compound  symmetry  theory  average volume per atom [Å³/atom]
P3O4Br  P4/mmm  MACE-MPA-0 (machine-learned potential)  13